Compound & Symmetry & Case & Functional & Remark & Result \\
\hline
monoclinic C4H14Br2CoN2O6 & P21/c, no. 14 & at the lattice parameters of C4H14Cl2CoN2O6 & DFT-r2SCAN & - & lowest optical phonon at the zone centre (negative if imaginary) 35.26 cm⁻¹ \\
tetragonal FeAlSn & I4mm, no. 107 & +1.5% (001) biaxial strain & SOGGA11 & - & density of states within about 0.2 eV of the Fermi level 0.227 states/eV per atom; mean Fermi velocity 5.223 10⁵ m/s; spin polarisation near the Fermi level 89.54 %; largest spin moment on one atom 1.207 μB; energy relative to the unstrained cell 1.688 meV/atom; mean in-plane stress, positive in tension 1.350 GPa \\
tetragonal Cr3Pt12Al & P4/mmm, no. 123 & - & optB88-vdW & doubtful: it includes the strain energy of another functional's geometry & energy of formation -0.32 eV per atom \\
tetragonal Ru4LiGaGe2 & P4/mmm, no. 123 & - & DFT-r2SCAN & - & density of states within about 0.2 eV of the Fermi level 0.830 states/eV per atom \\